Relaxed structures from a DFT study of an O vacancy near the interface of amorphous La2O3 on amorphous SiO2

They can include metastable forms and reference structures, such as a clean host or a free molecule. Learned potentials proposed many of the starting structures, and made any amorphous part.

A periodic cell (La72O247Si70), relaxed in HSE06:
389
Lattice="11 11 0 -11 11 0 0 0 26.0342" pbc="T T T"
Si 1.355 3.891 0.029
O 4.634 5.756 0.01
La 4.81 10.49 0.014
O 5.664 8.151 0.212
La -6.081 10.449 0.195
O -5.374 8.11 0.277
O 0.958 8.162 0.327
La 1.319 11.872 0.447
O 0.923 19.105 0.357
O 7.377 10.855 0.486
La -9.659 11.898 0.468
O -3.583 10.83 0.642
La -2.292 3.027 0.788
O 0.096 3.284 0.834
O 2.711 3.353 0.815
O 9.946 11.428 0.824
La -2.298 13.978 0.803
O 2.742 14.286 0.818
O 0.119 14.502 0.805
La -0.482 17.123 0.797
La -0.681 6.432 0.918
O -1.043 11.472 0.859
O 2.95 10.455 1.064
O -7.993 10.494 1.154
La 2.813 6.958 1.34
La 2.957 18.119 1.302
O -4.856 14.227 1.474
O 6.078 14.299 1.57
O -2.221 4.94 2.22
O -2.143 15.941 2.196
La 7.117 9.153 2.351
O 5.324 10.713 2.389
O -1.522 8.12 2.512
O -5.61 10.581 2.523
O 1.131 17.093 2.465
O 0.927 6.123 2.585
La -3.678 9.019 2.61
La -4.563 16.346 2.625
La -4.523 5.332 2.81
O 1.291 12.017 2.845
O 8.562 13.081 2.847
O 4.075 5.608 2.88
O -9.662 12.125 2.876
O -2.366 13.113 2.926
O 4.123 16.785 2.914
O -1.634 19.466 3.1
La 2.63 3.75 3.347
O 2.959 8.241 3.277
O -8.242 8.361 3.321
La 10.041 11.151 3.28
La 2.586 15.051 3.272
La -0.839 11.154 3.357
La -4.653 12.6 3.4
La 3.022 10.534 3.455
La 6.385 12.553 3.515
La -7.938 10.747 3.562
O 6.384 7.482 3.742
La 0.503 18.788 3.955
O -4.618 7.494 4.071
O -6.93 13.168 4.116
La 0.13 7.519 4.197
O 7.832 10.508 4.19
La -1.471 3.884 4.334
O 3.632 13.427 4.449
La -1.598 14.917 4.38
O -4.185 15.152 4.442
O -2.904 10.179 4.46
O 6.857 15.001 4.539
O 0.626 9.786 4.596
O 0.575 21.011 4.711
La 4.067 7.008 4.819
O 0.893 3.708 4.902
O 0.85 14.988 4.865
La -6.97 7.21 4.955
O -0.971 1.645 5.081
O -0.73 12.672 5.125
La -2.754 19.113 5.348
O 3.534 4.857 5.544
O -1.124 5.877 5.626
La 1.532 12.798 5.641
O -4.414 12.595 5.658
O 3.541 16.114 5.705
O -1.675 17.052 5.68
O 6.259 12.369 5.83
La 1.16 1.564 5.898
O 3.082 10.818 5.913
O 1.88 7.363 5.981
O 1.649 18.433 5.967
O -8.057 10.781 6.09
La -5.706 14.431 6.143
La -3.638 8.47 6.193
La 5.244 14.519 6.222
La 8.415 11.676 6.436
La -2.419 11.89 6.528
La 1.43 5.184 6.775
La 1.427 16.272 6.839
O -5.822 8.151 6.869
La 1.449 9.505 6.893
O -1.7 20.201 7.041
La 1.093 20.48 7.039
O -2.288 2.933 7.543
O -0.588 10.523 7.532
O -2.287 14.23 7.486
O -3.723 10.282 7.602
O 1.609 2.909 7.694
La 4.927 10.755 7.686
O 1.408 13.879 7.714
O -0.206 0.539 7.829
La -2.33 5.42 7.844
La -6.302 10.432 7.769
La -2.495 16.52 7.867
O -4.819 4.867 8.023
O -2.627 7.677 8.096
O -6.025 12.884 8.238
O 4.831 13.054 8.241
O -4.839 15.71 8.215
O 7.274 11.254 8.472
O -0.113 5.245 8.589
O 2.831 10.117 8.616
O -0.235 16.432 8.596
O -8.352 9.594 8.655
O 2.881 5.439 8.832
O 2.84 16.47 8.854
La -6.141 6.75 9.031
La -0.379 2.769 9.116
La 4.811 6.671 9.207
La -1.771 9.539 9.187
La 7.055 13.556 9.181
La -4.037 13.724 9.211
La -0.504 14.047 9.242
La 9.342 10.17 9.288
La -7.792 13.983 9.347
La 3.096 14.006 9.4
O -5.896 9.124 9.827
O 5.083 9.063 9.832
O -2.064 12.353 9.911
O -2.49 4.375 10.078
O -2.468 15.421 10.115
O 9.202 12.349 10.299
La 1.124 6.057 10.438
O -0.042 8.388 10.529
La 1.147 17.207 10.467
O 0.103 19.63 10.575
O 1.202 3.673 10.7
O 1.11 14.768 10.748
La 2.934 9.867 10.822
O -8.363 12.188 10.805
La -8.232 9.776 10.884
O 2.625 12.267 10.928
O 6.165 6.544 11.133
O -4.912 6.574 11.105
O 3.196 7.202 11.157
O 3.139 18.272 11.207
O -2.551 9.826 11.447
O 8.476 9.867 11.501
O -4.469 13.347 11.546
O -6.802 14.791 11.498
O 4.149 14.8 11.519
O 6.519 13.362 11.556
La -4.674 8.843 11.695
La 6.384 8.862 11.655
La -3.002 5.278 12.012
La -2.4 12.124 12.14
La -2.99 16.311 12.114
O 4.863 10.546 12.405
La 8.549 12.188 12.383
Si -5.599 14.138 12.387
Si 5.383 14.155 12.374
La 2.016 2.555 12.502
O -6.207 10.49 12.467
La 1.999 13.618 12.584
O -0.291 17.282 12.648
O -0.296 6.207 12.657
La -0.741 8.691 12.67
La -0.741 19.776 12.698
La 4.239 6.066 12.818
La 4.253 17.078 12.795
O 1.553 9.691 13.017
O 0.022 12.49 12.992
O 0.074 1.504 13.13
O -9.474 9.745 13.12
O 6.012 15.422 13.145
O -2.162 14.346 13.223
O -4.98 15.404 13.168
O -2.143 3.416 13.287
O 1.973 4.988 13.267
O -2.814 7.535 13.344
O 1.966 16.042 13.266
O -6.391 13.058 13.357
O 4.61 13.085 13.377
O -2.81 18.555 13.356
Si -6.272 11.46 13.726
Si 4.745 11.481 13.688
Si 0.598 5.59 13.859
O -5.312 7.674 13.885
O 5.686 7.695 13.861
Si 0.584 16.631 13.85
O -1.482 10.708 13.963
O 9.554 10.715 14.084
O 3.334 11.2 14.439
Si -0.393 11.796 14.409
Si -0.36 0.813 14.532
Si 2.05 10.193 14.451
O -7.666 11.223 14.525
Si -3.858 7.715 14.577
Si 7.129 7.729 14.575
Si -8.951 10.22 14.556
O -4.913 11.327 14.634
O 6.097 11.33 14.612
Si -1.55 14.485 14.698
O -0.271 15.504 14.664
Si -1.533 3.524 14.766
O -0.236 4.512 14.752
O 0.973 6.834 14.904
O 0.948 17.831 14.944
O 0.881 11.097 15.166
O -1.076 2.064 15.346
O 2.515 8.904 15.334
O -3.624 9.139 15.341
O -10.106 11.107 15.314
O -1.042 13.045 15.279
O 3.542 6.371 15.426
O -8.487 8.899 15.392
O 7.358 9.14 15.363
O 3.53 17.371 15.438
O -2.715 4.11 15.728
O -3.576 6.601 15.729
Si 2.24 7.377 15.736
O -2.726 15.093 15.661
O -3.593 17.584 15.7
Si 2.227 18.368 15.767
Si -4.282 10.494 15.883
Si 6.704 10.507 15.883
O -5.352 15.76 16.192
O 5.653 15.777 16.196
Si -3.75 5.153 16.39
Si -3.75 16.129 16.358
Si 4.242 5.424 16.603
Si 4.242 16.429 16.609
O -3.182 11.367 16.695
O 7.79 11.391 16.7
O -5.513 10.179 16.887
O 5.457 10.202 16.869
O 3.114 4.319 16.96
O 3.122 15.314 16.963
O 2.102 7.357 17.352
O 2.089 18.327 17.383
O 0.977 2.885 17.735
O 0.994 13.877 17.739
O 4.485 6.415 17.859
O -3.372 16.143 17.948
O 4.483 17.411 17.872
O -3.395 5.168 17.985
Si -2.699 12.127 18.03
Si 8.288 12.149 18.034
O -1.103 1.329 18.119
O -1.089 12.312 18.121
Si 2.385 3.536 18.171
O -3.406 13.575 18.169
O 7.577 13.592 18.197
Si 2.395 14.541 18.182
Si 3.341 7.435 18.406
Si -5.8 9.865 18.433
Si 5.208 9.872 18.421
Si 3.338 18.428 18.424
O -7.082 8.909 18.54
O 3.933 8.909 18.546
O -7.584 13.376 18.603
O 3.434 13.391 18.624
Si -0.238 2.542 18.755
Si -0.225 13.528 18.752
O -1.224 3.824 18.912
Si -2.843 3.944 18.888
O -1.214 14.808 18.906
Si -2.833 14.924 18.868
O 6.551 9.16 19.027
O -4.475 9.153 19.076
O -6.152 11.234 19.221
O 4.868 11.238 19.221
O 1.977 4.527 19.395
O -3.131 11.34 19.363
O 7.878 11.345 19.363
O 1.978 15.54 19.398
O 2.86 6.936 19.837
Si -7.219 12.308 19.753
Si 3.803 12.31 19.76
O 2.882 17.938 19.867
Si -3.405 9.915 20.03
Si 7.618 9.906 19.999
O 0.38 2.16 20.212
O 9.061 9.201 20.242
O -8.55 11.539 20.25
O 2.469 11.53 20.235
O 0.397 13.152 20.21
O -1.965 9.203 20.266
O -3.348 4.076 20.415
O -3.349 15.047 20.393
Si 2.52 5.53 20.537
Si 2.523 16.529 20.552
O -6.579 13.171 20.969
O 4.444 13.161 20.985
O 3.86 4.824 21.087
O 0.086 10.774 21.135
Si -9.876 11.997 21.07
Si 1.14 11.979 21.054
O 3.852 15.806 21.105
O 0.313 8.187 21.219
O 0.337 19.194 21.221
O 0.076 21.785 21.157
Si -0.738 9.408 21.327
Si -0.727 20.404 21.322
O -4.195 10.132 21.415
O 6.822 10.097 21.381
O 1.509 5.934 21.745
Si -6.582 14.525 21.843
O 1.514 16.937 21.762
Si 4.43 14.517 21.86
Si -3.52 3.845 21.994
Si -3.524 14.829 21.974
O 2.863 8.117 22.231
Si 1.347 7.486 22.253
O -5.101 14.852 22.346
Si 1.349 18.488 22.273
O 2.858 19.13 22.276
O 5.903 14.874 22.367
O -9.34 12.518 22.509
O 1.684 12.488 22.494
O -2.945 13.397 22.501
O 8.043 13.399 22.489
O -2.833 5.043 22.811
O -1.433 9.463 22.774
O -2.861 16.053 22.775
O -1.428 20.421 22.765
Si -4.693 10.103 22.919
Si 6.336 10.066 22.886
O 4.782 9.68 23.111
O -6.244 9.709 23.155
O -7.468 14.303 23.18
O 3.546 14.274 23.195
Si 3.87 8.373 23.448
Si -7.14 8.394 23.496
O 6.439 11.532 23.552
O -4.588 11.57 23.581
O 7.199 8.982 23.712
Si 2.508 13.119 23.74
O -6.114 7.201 23.832
O 4.869 7.165 23.811
O 0.846 7.771 23.755
O -3.812 9.042 23.757
Si -8.528 13.175 23.755
O 0.824 18.76 23.773
Si -3.426 12.681 23.888
Si 7.588 12.657 23.869
Si -2.217 19.698 23.948
O -1.957 7.171 24.007
Si -2.225 8.743 23.957
O -1.934 18.127 24.025
Si -2.677 16.696 24.245
Si -2.656 5.724 24.265
O 8.848 11.88 24.542
O 1.375 2.986 24.645
O -2.202 11.896 24.623
O 1.4 13.901 24.654
O 3.045 8.696 24.816
O -10.066 10.306 24.823
O 0.948 10.33 24.764
O -7.633 12.329 24.798
O 3.406 12.259 24.767
O -7.981 8.659 24.873
O -4.018 13.739 24.915
O 6.994 13.692 24.924
O -4.086 6.047 24.981
Si 1.341 8.82 24.957
O -4.088 17.043 24.979
Si 1.311 19.793 24.989
O -1.79 4.924 25.312
Si -5.457 6.847 25.296
Si 5.537 6.855 25.283
O -1.81 15.843 25.256
O 9.173 9.326 25.38
O -1.813 9.351 25.392
La -6.152 14.465 25.692
La 4.905 14.478 25.744
Si 8.837 10.862 25.849
O 1.559 16.438 25.764
O 1.376 5.463 25.897
Si -2.165 10.858 25.922
Si 1.458 14.875 26.011
O 4.619 16.747 26.026

A periodic cell (La72O247Si70, charge -1, net moment 1 μB), relaxed in HSE06:
389
Lattice="11 11 0 -11 11 0 0 0 26.0342" pbc="T T T"
Si 1.358 3.914 0.036
O 4.615 5.771 0.023
La 4.832 10.489 0.016
Si 1.445 14.845 -0.003
O 5.669 8.154 0.2
La -6.118 10.432 0.184
O -5.401 8.086 0.283
O 0.955 8.203 0.325
O 0.928 19.07 0.367
O 7.375 10.852 0.461
La -9.673 11.91 0.461
La 1.31 11.858 0.49
O -3.601 10.788 0.623
La -2.289 3.046 0.798
O 0.102 3.289 0.831
O 2.71 3.355 0.812
O -1.056 11.441 0.848
O 9.941 11.425 0.814
La -2.321 13.952 0.796
O 2.73 14.26 0.838
O 0.098 14.456 0.804
La -0.498 17.102 0.824
La -0.676 6.474 0.946
O -8.02 10.495 1.145
O 2.972 10.492 1.085
La 2.946 18.014 1.31
La 2.813 7.04 1.384
O -4.898 14.225 1.467
O 6.166 14.312 1.531
O -2.198 4.97 2.241
O -2.169 15.918 2.195
La 7.155 9.139 2.352
O 5.371 10.705 2.361
O -1.549 8.209 2.525
O -5.643 10.571 2.502
O 1.115 17.033 2.479
O 0.929 6.213 2.603
La -3.756 9.003 2.605
La -4.595 16.347 2.618
La -4.501 5.307 2.83
O 8.611 13.092 2.846
O 4.056 5.644 2.883
O 1.266 11.984 2.939
O -9.684 12.101 2.852
O -2.428 13.078 2.885
O 4.128 16.705 2.904
O -1.615 19.39 3.079
La 2.63 3.773 3.347
O -8.211 8.295 3.322
O 3.037 8.344 3.299
La -0.923 11.064 3.337
La 10.06 11.142 3.274
La -4.707 12.595 3.396
La 2.663 14.904 3.352
La 3.154 10.666 3.475
La 6.378 12.556 3.527
La -7.98 10.701 3.553
O 6.404 7.467 3.726
La 0.51 18.737 3.956
O -4.646 7.454 4.072
O -6.978 13.168 4.109
O 4.024 13.279 4.102
O 7.871 10.461 4.189
La 0.035 7.507 4.271
La -1.483 3.842 4.362
La -1.644 14.91 4.357
O -4.192 15.14 4.431
O -3.009 10.174 4.456
O 6.923 14.993 4.564
O 0.63 20.966 4.657
La 4.056 7.055 4.833
O 0.373 9.756 4.766
O 0.9 3.71 4.903
O 0.838 14.854 4.895
La -6.984 7.115 4.954
O -0.94 1.604 5.088
O -0.899 12.652 5.079
La -2.748 19.066 5.353
O 3.543 4.873 5.545
O -1.155 5.862 5.635
O 3.514 15.933 5.622
O -4.49 12.596 5.656
La 1.255 12.663 5.723
O -1.651 17.016 5.699
La 1.198 1.558 5.897
O 2.927 10.901 5.903
O 6.321 12.346 5.867
O 1.85 7.367 5.975
O 1.675 18.359 5.965
O -8.064 10.768 6.087
La -3.66 8.44 6.196
La -5.706 14.463 6.165
La 5.314 14.471 6.241
La 8.463 11.616 6.452
La -2.517 11.886 6.522
La 1.448 5.177 6.777
La 1.406 16.184 6.826
O -5.842 8.103 6.855
La 1.438 9.495 6.947
O -1.654 20.207 6.989
La 1.092 20.449 7.014
O -2.252 2.929 7.547
O -2.31 14.156 7.533
O -3.739 10.251 7.612
O -0.491 10.778 7.622
O 1.638 2.904 7.685
O 1.37 13.82 7.732
O -0.162 0.519 7.812
La -6.321 10.405 7.768
La 4.995 10.7 7.763
La -2.315 5.439 7.856
O -4.794 4.903 7.965
O -2.469 7.738 8.024
La -2.467 16.524 7.955
O -6.037 12.859 8.244
O -4.846 15.695 8.239
O 4.881 13.04 8.269
O 7.284 11.206 8.496
O -0.097 5.228 8.584
O -8.345 9.523 8.62
O 2.871 10.109 8.633
O -0.214 16.337 8.595
O 2.891 5.426 8.825
O 2.827 16.392 8.831
La -6.19 6.742 9.043
La -0.352 2.742 9.099
La 4.828 6.653 9.189
La -1.729 9.626 9.188
La 7.104 13.526 9.185
La -4.052 13.694 9.238
La -0.528 13.929 9.242
La 9.384 10.107 9.33
La 3.09 13.926 9.386
La -7.781 13.972 9.354
O 5.119 9.044 9.789
O -5.884 9.074 9.793
O -2.11 12.284 9.959
O -2.497 4.398 10.078
O -2.466 15.318 10.128
O 9.206 12.358 10.287
La 1.131 6.049 10.432
O -0.018 8.434 10.509
La 1.143 17.084 10.46
O 0.228 19.904 10.607
O 1.206 3.676 10.699
O 1.111 14.715 10.749
La 2.955 9.81 10.835
O -8.407 12.172 10.785
La -8.37 9.755 10.864
O 2.634 12.226 10.946
O -4.936 6.559 11.104
O 3.167 7.216 11.135
O 6.044 6.48 11.197
O 3.111 18.213 11.164
O -2.555 9.804 11.443
O -6.811 14.767 11.511
O 4.144 14.776 11.5
La 6.465 8.812 11.591
O 8.508 9.938 11.558
O -4.495 13.308 11.573
O 6.546 13.384 11.55
La -4.698 8.846 11.67
La -3.02 5.27 12.015
La -2.985 16.345 12.057
La -2.44 12.114 12.183
O 4.923 10.512 12.371
La 8.574 12.191 12.387
Si -5.608 14.127 12.41
Si 5.383 14.147 12.359
La 2.016 2.553 12.497
O -6.223 10.484 12.464
La 2.012 13.581 12.589
O -0.256 17.287 12.645
O -0.289 6.215 12.653
La -0.745 8.689 12.651
La -0.738 19.786 12.699
La 4.255 6.071 12.806
La 4.246 17.07 12.782
O 1.55 9.666 13.021
O 0.01 12.478 12.973
O 0.082 1.504 13.146
O 5.986 15.415 13.149
O -9.464 9.726 13.17
O -2.16 14.364 13.208
O -4.983 15.389 13.184
O -2.137 3.432 13.299
O 1.971 4.981 13.266
O -2.818 7.522 13.339
O 4.626 13.054 13.347
O 1.974 16.014 13.269
O -6.412 13.047 13.378
O -2.803 18.56 13.365
Si 4.775 11.448 13.65
Si -6.274 11.446 13.726
Si 0.602 5.595 13.856
O -5.32 7.669 13.878
O 5.691 7.716 13.854
Si 0.598 16.622 13.851
O -1.467 10.689 13.981
O 9.576 10.709 14.119
Si 2.059 10.186 14.442
O 3.36 11.167 14.394
Si -0.385 11.794 14.399
Si -0.345 0.815 14.553
Si -3.865 7.708 14.565
Si 7.128 7.734 14.575
Si -8.94 10.214 14.596
O -7.638 11.193 14.567
O -4.892 11.322 14.614
O 6.111 11.319 14.601
Si -1.553 14.492 14.682
O -0.271 15.507 14.665
Si -1.524 3.533 14.774
O -0.233 4.526 14.762
O 0.982 6.837 14.903
O 0.966 17.815 14.951
O 0.911 11.124 15.149
O -3.627 9.129 15.338
O -10.083 11.128 15.341
O -1.045 13.046 15.259
O -1.063 2.074 15.357
O 3.55 6.376 15.433
O -8.495 8.896 15.45
O 2.513 8.91 15.35
O 7.367 9.133 15.386
O 3.541 17.369 15.447
O -2.705 4.111 15.744
O -3.587 6.597 15.724
Si 2.245 7.378 15.738
O -2.725 15.088 15.659
O -3.605 17.581 15.698
Si 2.232 18.355 15.785
Si -4.278 10.49 15.871
Si 6.709 10.505 15.879
O -5.353 15.75 16.201
O 5.658 15.762 16.202
Si -3.749 5.152 16.392
Si -3.751 16.125 16.351
Si 4.244 5.423 16.605
Si 4.249 16.42 16.612
O -3.178 11.359 16.692
O 7.787 11.401 16.697
O -5.516 10.187 16.872
O 5.459 10.212 16.868
O 3.111 4.323 16.963
O 3.126 15.306 16.963
O 2.103 7.353 17.355
O 2.092 18.289 17.402
O 0.967 2.897 17.735
O 1.002 13.867 17.742
O 4.487 6.409 17.866
O -3.368 16.14 17.943
O 4.495 17.395 17.88
O -3.398 5.175 17.99
Si -2.697 12.123 18.024
Si 8.283 12.155 18.031
O -1.108 1.335 18.12
O -1.087 12.306 18.121
Si 2.377 3.542 18.172
O -3.402 13.572 18.163
O 7.571 13.597 18.202
Si 2.4 14.539 18.184
Si 3.343 7.434 18.406
Si -5.806 9.863 18.416
Si 5.21 9.873 18.416
Si 3.348 18.411 18.431
O -7.08 8.897 18.526
O 3.937 8.908 18.54
O -7.6 13.376 18.604
O 3.442 13.395 18.634
Si -0.245 2.548 18.755
Si -0.221 13.524 18.751
O -1.231 3.828 18.921
Si -2.851 3.95 18.893
O -1.208 14.805 18.898
Si -2.828 14.921 18.86
O 6.553 9.159 19.023
O -4.477 9.155 19.055
O -6.166 11.229 19.208
O 4.869 11.235 19.223
O 1.969 4.535 19.396
O -3.135 11.34 19.36
O 7.876 11.346 19.358
O 1.979 15.544 19.394
Si -7.226 12.306 19.749
O 2.86 6.942 19.839
Si 3.805 12.306 19.765
O 2.904 17.931 19.881
Si -3.411 9.911 20.017
Si 7.621 9.906 19.993
O 0.376 2.161 20.21
O 9.064 9.202 20.235
O 2.468 11.528 20.231
O 0.397 13.152 20.212
O -1.969 9.201 20.251
O -8.554 11.54 20.258
O -3.359 4.083 20.419
O -3.338 15.04 20.388
Si 2.517 5.535 20.537
Si 2.524 16.523 20.558
O 4.443 13.148 20.996
O -6.575 13.17 20.957
O 3.859 4.824 21.078
O 0.085 10.772 21.118
Si -9.883 12.001 21.073
Si 1.141 11.977 21.055
O 3.844 15.789 21.114
O 0.303 8.185 21.215
O 0.335 19.191 21.223
O 0.072 21.785 21.16
Si -0.744 9.41 21.314
Si -0.728 20.401 21.322
O -4.209 10.116 21.4
O 6.829 10.098 21.377
O 1.509 5.941 21.748
Si -6.579 14.524 21.831
O 1.506 16.932 21.759
Si 4.424 14.503 21.873
Si -3.526 3.834 21.997
Si -3.52 14.822 21.969
O 2.854 8.127 22.228
Si 1.34 7.494 22.253
O -5.099 14.853 22.329
Si 1.342 18.481 22.278
O 2.85 19.122 22.276
O 5.898 14.864 22.372
O -9.358 12.532 22.511
O 1.686 12.476 22.496
O -2.948 13.389 22.498
O 8.039 13.383 22.47
O -2.832 5.018 22.824
O -1.445 9.483 22.756
O -2.857 16.042 22.774
O -1.433 20.41 22.762
Si -4.705 10.096 22.906
Si 6.336 10.065 22.879
O -6.255 9.703 23.146
O 4.78 9.678 23.09
O -7.466 14.304 23.166
O 3.538 14.26 23.205
Si 3.863 8.381 23.444
Si -7.146 8.386 23.494
O 6.435 11.529 23.548
O -4.603 11.568 23.555
O -3.819 9.042 23.745
O 7.194 8.98 23.706
O -6.113 7.198 23.821
O 4.851 7.166 23.81
O 0.84 7.793 23.753
Si 2.506 13.099 23.754
Si -8.539 13.193 23.751
O 0.821 18.745 23.779
O -1.956 7.17 23.936
Si -2.23 8.74 23.93
Si -3.44 12.67 23.882
Si 7.592 12.651 23.859
Si -2.224 19.692 23.947
O -1.952 18.12 24.021
Si -2.69 16.688 24.247
Si -2.645 5.733 24.261
O 8.855 11.868 24.52
O 1.379 3.029 24.635
O -2.224 11.876 24.619
O 1.397 13.871 24.67
O 3.042 8.718 24.811
O -10.075 10.284 24.837
O 0.953 10.359 24.759
O 3.417 12.245 24.772
O -7.653 12.336 24.789
O -7.982 8.648 24.873
O -4.036 13.727 24.907
O 7.005 13.693 24.907
O -4.068 6.076 24.979
Si 1.338 8.846 24.95
O -4.114 17.026 24.963
Si 1.309 19.773 25.006
O -1.773 4.962 25.324
Si -5.462 6.834 25.287
Si 5.522 6.854 25.282
O -1.828 15.84 25.264
O -1.811 9.328 25.371
O 9.172 9.319 25.376
La -6.17 14.478 25.686
Si 8.838 10.861 25.835
La 4.911 14.444 25.764
O 1.541 16.406 25.776
O 1.376 5.489 25.934
Si -2.18 10.829 25.912
O 4.618 16.711 25.985
